First-principles data

Compound & Space group & Method & Volume per atom [A^3/atom] \\
\hline
trigonal SrH2S2 & P-3m1, trigonal & vdW-DF3-opt2 & 21.4 \\